Simulation summary

Crystal  Symmetry  System  Functional  Remark  Result
tetragonal magnesium zinc tungsten nitride MgZn₂WN₄  No. 121  -  DFT-r2SCAN  -  conduction-band effective mass 0.65 m0
Hf4AuS8  I-4m2  neutral Au interstitial, 26-atom cell  DFT-HSE06  -  density of states within about 0.4 eV of the Fermi energy 0.292 states/eV per atom
orthorhombic Pt-Ni-Cu compound PtNiCu₃  No. 44  (010)-oriented surface, 5.3-Å-thick slab  DFT-HSE06  doubtful: it includes the strain energy of another functional's geometry  E_surf 1.2 J m-2
tetragonal Ti-Cr-Al compound TiCrAl₆  No. 123  -  DFT-r2SCAN  -  density of states within about 0.4 eV of the Fermi energy 0.362 states/eV per atom; DOS spin polarization near EF -20.89 %; maximum local spin moment 2.690 Bohr magnetons
orthorhombic hafnium niobium boride HfNb₂B₄  No. 71  (010)-oriented surface, 8.3-Å-thick slab  r2SCAN+SOC  -  E_surf 4.1 J m-2
trigonal Cl1 Cr1 S1  No. 156  -  evGW0@r2SCAN  -  calculated band gap 3.2 eV
tetragonal Ca-Nb-Ir-Al compound CaNbIr₂Al  No. 119  -  DFT-PBEsol  -  density of states within about 0.2 eV of the Fermi energy 0.812 states/eV per atom
monoclinic cesium silver selenide CsAg₃Se₂  No. 12  (100)-oriented surface, 22.8-Å-thick slab  TASK  -  calculated band gap 0.9 eV
tetragonal zirconium niobium palladium antimonide ZrNbPd₁₂Sb₂  No. 139  -  r2SCAN+SOC  -  density of states within about 0.4 eV of the Fermi energy 0.462 states/eV per atom
trigonal La1 N1 O2 Sc2  No. 164  (112̄0)-oriented surface, 6.4-Å-thick slab  DFT-PBEsol  -  work function Φ 2.6 eV
monoclinic titanium niobium nitride Ti₂Nb₃N₅  No. 12  (010)-oriented surface, 8.6-Å-thick slab  DFT-r2SCAN  -  E_surf 1.3 J m-2
NaY2AgSe4  P2/m  neutral Ag-on-Se antisite (next to 1 Ag, 2 Na and 3 Y), 32-atom cell  DFT-r2SCAN  doubtful: the moment doesn't fit the electron count, so bands are partly filled on this k-mesh  net μ_spin per cell 0.619 Bohr magnetons; maximum local spin moment 0.076 Bohr magnetons